Simulation summary

trigonal Ga₃In₁₃Sb₂₂ (P3m1) was studied in r²SCAN+rVV10, where its area-averaged γ of the equilibrium crystal shape (ECS) equals 0.48 J/m2, its proportion of the equilibrium particle surface occupied by the dominant facet type equals 35 %, its flatness of the crystal's equilibrium form equals 1, its degree of elongation of the equilibrium particle shape equals 1.13, its sphericity Ψ of the equilibrium particle shape equals 0.87 and its formation energy at a particle size of 5 nm equals 0.005 eV atom⁻¹. Within r²SCAN, orthorhombic Cr₂Mg₃F₁₂ (P2₁2₁2) is found to have a largest atomic magnetic moment of 2.38 μ_B, a volume magnetization μ0M of 0.00 T and a ferromagnetic stabilization energy relative to the lowest competing magnetic order of -13 meV per magnetic atom.